Task: estimate the HSE06 result for Sc<sub>2</sub>IrO<sub>5</sub> (space group No. 9).
Answer: calculated smallest direct gap 1.20 eV and volumetric mass density 6.56 g/cm^3